Computed values

yttrium aluminum garnet (Al5Y3O12), Bi-for-Y substitution, best-case growth conditions for incorporation, μ_Bi = 0 eV and μ_Y = -6.69 eV with the elemental standard states as zero by r2SCAN with HSE06 band edges (remark: not checked against measurements) -> formation energy in the +2 charge state with the Fermi level at the valence band maximum -2.29 eV, formation energy in the +1 charge state with the Fermi level at the valence band maximum -1.14 eV, formation energy in the 0 charge state with the Fermi level at the valence band maximum 0.46 eV, ΔHf (EF = E_VBM + Eg/2) 0.46 eV